Computed values

According to LC-ωPBE-D3(BJ)/SMD//B3LYP-D4 with no outer waters, the aqueous equilibrium [Zn(SO4)(H2O)5] + SO4²⁻ ⇌ [Zn(SO4)2(H2O)4]²⁻ + H2O (ligand, in any protonation state: sulfate) (remark: the same calculation in ωB97M-V/SMD missed its lab check; the method's mean absolute error on like measurements is 8.8 log units) has a log10 of the binding constant at 25 °C of 7.1. According to PBE0-D3(BJ)/SMD//B3LYP-D4 with 12 explicit outer waters, [Ga(H2O)6]^3+ + C4H4O5^2- = [Ga(C4H4O5)(H2O)3]^+ + 3 H2O (aqueous) (ligand, in any protonation state: L-malate) (remark: the same calculation in ωB97M-V/SMD missed its lab check; the method's mean absolute error on like measurements is 2.2 log units) has a log10 of the binding constant at 25 °C of 9.9. At the ωB97M-V/SMD//B3LYP-D4 with no outer waters level, the reaction [In(C2H7NO)(H2O)4]³⁺ + C2H7NO ⇌ [In(C2H7NO)2(H2O)2]³⁺ + 2 H2O in aqueous solution (ligand, in any protonation state: ethanolamine) (remark: this method missed its lab check; the method's mean absolute error on like measurements is 8.1 log units) shows a log10 of the binding constant at 25 °C of 8.1 and a standard Gibbs energy of reaction at 25 °C of -46.5 kJ/mol. According to PBE0-D3(BJ)/SMD//B3LYP-D4 with 12 explicit outer waters, the aqueous complexation reaction [In(H2O)6]³⁺ + C7H5N2⁻ = [In(C7H6N2)(OH)(H2O)4]²⁺ + H2O (ligand, in any protonation state: benzimidazole) (remark: the same calculation in ωB97M-V/SMD missed its lab check; the method's mean absolute error on like measurements is 2.2 log units) has a log10 of the binding constant at 25 °C of 13.9. At the ωB97M-V/C-PCM//B3LYP-D4 with no outer waters level, the aqueous-phase equilibrium with reactants [Cu(H2O)4]⁺ + C4H13N3 and products [Cu(C4H13N3)(H2O)]⁺ + 3 H2O (ligand, in any protonation state: diethylenetriamine) (remark: the same calculation in ωB97M-V/SMD missed its lab check) shows a log10 of the binding constant at 25 °C of 18.4. According to ωB97M-V/C-PCM//B3LYP-D4 with no outer waters, the anation of [CrF4(H2O)2]⁻ by F⁻ to [CrF5(H2O)]²⁻ in aqueous media (leaving group H2O) (remark: the same calculation in ωB97M-V/SMD missed its lab check) has a log10 of the binding constant at 25 °C of 9.4. According to PBE0-D3(BJ)/SMD//B3LYP-D4 with no outer waters, the aqueous equilibrium [Ba(H2O)9]²⁺ + HPO4²⁻ ⇌ [Ba(HPO4)(H2O)8] + H2O (ligand, in any protonation state: phosphate) (remark: the same calculation in ωB97M-V/SMD missed its lab check; the method's mean absolute error on like measurements is 8.8 log units) has a log10 of the binding constant at 25 °C of 7.7. According to ωB97M-V/C-PCM//B3LYP-D4 with no outer waters, the complexation equilibrium [Cu(H2O)6]²⁺ + C2O4²⁻ ⇌ [Cu(C2O4)(H2O)4] + 2 H2O in water (ligand, in any protonation state: oxalate) (remark: the same calculation in ωB97M-V/SMD missed its lab check) has a log10 of the binding constant at 25 °C of 25.7.